Simulation summary

Sc2N in R-3m was studied in anisotropic Eliashberg theory in r²SCAN, where its superconducting temperature by anisotropic Eliashberg theory in r2SCAN, with any correction for spin-orbit coupling equals 0.6 K.

Within PBEsol, for the best-conducting or the mean polarisation, LaTe in P-6m2 (wavelength: 633, thickness: 10) is found to have an energy of the lowest plasmon for the best-conducting or the mean polarisation of 0.63 eV and a photon energy at which transitions between bands give an ε2 of 1 for the best-conducting or the mean polarisation of 0.62 eV.

The (331) face of Pt2Al in Fm-3m was studied in r²SCAN, where its work function equals 5.15 eV.

Pa2Fe3Co in P6_3/mmc was studied in r²SCAN, where its mean ε2 of the transitions between bands from 800 to 2500 nm equals 57.5, its mean absorption of a small sphere in water from 700 to 1350 nm equals 3.0 μm² per μm³ and its mean absorption of a small sphere in water from 400 to 700 nm equals 9.4 μm² per μm³.

Tl3InTeSe3 in Cm was studied in r²SCAN+rVV10, where its volume equals 29.4 Å³ per atom.

The (11-23) face of La4BiPdSe3 in R3m was studied in r²SCAN+rVV10, where its surface energy equals 0.84 J/m².

SnGeTeS in R3m was studied in HSE06+D3, where its computed least direct gap equals 0.63 eV, its density equals 5.65 g/cm³ and its energy above competing phases equals 63 meV/atom.

Within AMSET without the carriers' screening of phonons (r²SCAN's bands fitted to HSE06's, with spin-orbit coupling), RbCu2TaTe4 in Ama2 (temperature: 300, bands: hse06, carriers: electrons, doping: 19) is found to have a Seebeck coefficient with 10¹⁹ electrons per cm³ at 300 K by AMSET of -425 μV/K, a peak power factor with electrons at 300 K by AMSET of 5.0 μW/(cm K²), a peak power factor with electrons at 300 K by AMSET along the best axis of 8.1 μW/(cm K²), a ratio of the best axis's peak power factor with electrons at 300 K by AMSET to the worst axis's at that doping of 16.1 and a peak figure of merit with electrons at 300 K for an assumed lattice of 0.12.

Within r²SCAN, the (001) face of Ca2Y4Zn3 in I4/mmm is found to have a surface energy of 0.49 J/m².

The (21-31) face of La3GaO6 in R-3 was studied in PBEsol, where its ionization energy equals 4.82 eV.

SiTe2O8 in P2 was studied in Boltzmann equation in the hybrid HSE06, where its share of the lattice thermal conductivity that is tunnelling between modes at 300 K by the Boltzmann equation in HSE06 equals 4.59 %, its ratio of the best direction's lattice thermal conductivity to the worst's at 300 K by the Boltzmann equation in HSE06 equals 3.62, its lattice thermal conductivity in HSE06 at 300 K in the worst direction equals 4.60 W/(m K), its mean width of the phonons, as a share of their frequency, at 300 K by the Boltzmann equation in HSE06 equals 0.82 % and its mean lattice thermal conductivity at 300 K by the Boltzmann equation in HSE06 equals 12.56 W/(m K).

ReAlSi in I4mm was studied in r²SCAN, where its density equals 9.92 g/cm³, its energy above competing phases equals 14 meV/atom and its cohesive energy equals 5.78 eV/atom.